Simulation summary

formula	space group	case	method	result
LiNb<sub>3</sub>O<sub>8</sub> (10-2)	P2<sub>1</sub>/c	-	r2SCAN meta-GGA	γ<sub>surf</sub> 0.98 J/m^2
SrAl<sub>2</sub>O(BO<sub>3</sub>)<sub>2</sub>	R32	-	r2SCAN meta-GGA	crystal density 2.73 g/cm3; energy relative to competing phases 23 meV/atom; atomization energy per atom 6.50 eV/atom
ordered Ba<sub>0.5</sub>Ca<sub>0.5</sub>SnTeO<sub>6</sub>	P312	temperature: 300	HSE06 hybrid DFT	BTE-calculated κ<sub>latt</sub> in the direction of easiest heat flow at 300 K (DFT-HSE06) 7.30 W/m-K; isotropic average of κ<sub>l</sub> at 300 K in the absence of isotopic disorder (HSE06 Boltzmann transport calculation) 5.71 W/m-K; fraction of the scattering of heat-carrying phonons arising from four-phonon (4ph) processes in an HSE06 Boltzmann transport calculation at 300 K 5.6 %; κ-weighted median phonon MFP (HSE06, BTE, 300 K) 30.6 nm; κ<sub>L</sub> along a at 300 K (HSE06, BTE) 7.30 W/m-K; κ<sub>lat</sub> along the b axis at 300 K from the phonon Boltzmann equation in HSE06 7.30 W/m-K
Ba<sub>12</sub>Hf<sub>6</sub>Zr<sub>5</sub>TiO<sub>36</sub>	P-3m1	-	r2SCAN meta-GGA	crystal density 7.23 g/cm3; energy relative to competing phases 2 meV/atom; atomization energy per atom 6.91 eV/atom
Y3BiO6	R-3	-	HSE06 hybrid DFT	computed E<sub>g</sub> 3.84 eV
Ge<sub>6</sub>W<sub>8</sub>Mo<sub>3</sub>As<sub>6</sub>Te<sub>6</sub>Se<sub>2</sub>S<sub>14</sub>	P3	-	r2SCAN+rVV10	volume per atom 21.8 Å3/atom
CuPt<sub>2</sub>O<sub>3</sub>	Cccm	-	r2SCAN+rVV10	crystal density 11.55 g/cm3; energy relative to competing phases 26 meV/atom; atomization energy per atom 4.73 eV/atom
PbPtSe<sub>3</sub>	R-3	-	r2SCAN+rVV10	G 18 GPa; Young modulus 48 GPa